Computed values

| Formula | Space group | Case | Theory | Mean CLTE, 300 K to 1200 K (MD, universal potential) [ppm/°C] |
|---|---|---|---|---|
| Ca₇Sn₃O₂ | #65 | temperature: 1200 | PET-MAD, by classical dynamics | 20.6 |
| Y₃IrO | #63 | temperature: 1200 | PET-MAD, by classical dynamics | 18.8 |